compound; symmetry; system; theory; remark; result
WVO4 (tungsten vanadium oxide); P21/c; AFM, alternating (001) planes; PBE+U; -; "density of states within about 0.4 eV of the Fermi level 0.383 states/eV per atom; largest spin moment on one atom 1.782 μB"
Ga; Cmce; +1% uniaxial strain along [010]; PET-OMat-S (machine-learned potential); -; lowest optical phonon at the zone centre (negative if imaginary) 62.62 cm⁻¹
Mn-Cu-Al compound Mn2CuAl; Pmmm; sheared by +1.5% between the [010] and [100] axes; PBE+rVV10L; -; magnetic moment 1.3 μB/atom
ordered Zr0.5Ti0.5N; R-3m; -; DFT (PBE); -; volume 11 Å³/atom
InGaNSb; R3m; -; DFT (PBE); -; formation energy 0.1 eV/atom
YbMn2Sb2 (ytterbium manganese antimonide); P-3m1; biaxial ε_∥ = -3%, (0001) plane; r2SCAN+rVV10; 4f moments left out; magnetic moment 0.0 μB/atom
α-lanthanum carbide; -; -0.8% [001] uniaxial strain; DFT (PBEsol); without LO-TO splitting; highest zone-center phonon 1669 cm-1
niobium(III) nitride; Fm-3m; -; DFT (PBEsol); -; "density of states within about 0.2 eV of the Fermi level 0.453 states/eV per atom; mean Fermi velocity 8.715 10⁵ m/s"